crystal  symmetry  method  remark  magnetic moment [μ_B/atom]
Mg2Ir5GeB2  P4/mbm  r2SCAN meta-GGA  -  0.00
KBaBe3P3  P4/nmm  r²SCAN+rVV10  -  0.00
NaSbF6  Fm-3m  r2SCAN meta-GGA  -  0.00
Li3AlTe3  P1  r²SCAN+rVV10  -  0.00
HfZrSb  I4/mmm  r2SCAN meta-GGA  -  0.00
LaCuBi2  P4/nmm  r2SCAN meta-GGA  -  0.00
Tl2Cu2ThSe4  C2/m  r²SCAN+rVV10  -  0.00
Y2Zr3C4  P-3m1  r2SCAN meta-GGA  -  0.00
NbRh4  I4/m  GGA-PBE  -  0.00
PbZrSi2O8  I-4  r²SCAN+rVV10  -  0.00
Np2NiC2  I4/mmm  r2SCAN meta-GGA  -  1.19
Na3FeO4  C2/m  r²SCAN+U  the magnetic order is undecided  0.41